Calculated properties

InGaZnO4 (amorphous, quench rate = 270 K/ps), O atom (bonded to 1 In, 1 Ga and 1 Zn; 3.41 Å from the defect) at interstitial H (charge -1; as a hydroxyl; nearest metals Ga at 2.4 Å, In at 2.5 Å, Zn at 2.6 Å, In at 2.7 Å and Zn at 2.7 Å)
functional: r²SCAN
remark: such values missed their lab check; a learned potential made the glass; it may ionize in a larger cell; metals trap two of the electrons, and in HSE06 such forms are almost never as stable as charge +1; includes a lasting rearrangement of the glass; the sign means little, as η is near 1
oxygen-17 quadrupolar coupling C_Q: -3.30 MHz
EFG asymmetry parameter η: 0.98

gas-phase EI fragmentation pathway W(CF3)F5 + e⁻ → W(CF3)F4 + F⁺ + 2e⁻
functional: PBE0-D3(BJ)//ωB97X-D3(BJ)
remark: not checked against measurements
thermochemical threshold at 0 K: 21.76 eV

SiH2Cl2 adsorbed on a bare anatase TiO2(101) slab, coverage 0.86 per nm², intact
functional: r²SCAN+rVV10
remark: at best metastable, as a reacted form is lower in r2SCAN+rVV10
deformation energy of the surface: 0.04 eV
ΔE_def of the adsorbate: 0.02 eV
ΔE_int of the deformed adsorbate and slab: -0.80 eV
nonlocal correlation contribution to the adsorption energy (dispersion): -0.33 eV
adsorption ΔZPE: 0.03 eV
highest harmonic wavenumber of the adsorbate: 2324 cm^-1

nickel monosilicide (#62), substrate-free layer, 3.06 nm thick, parallel to the (001) plane, 44 atomic layers, both faces Si-terminated and cut 0.59 Å above the next Ni layer
functional: r²SCAN
remark: this method missed its lab check on elements' work functions
workfunction ϕ: 4.54 eV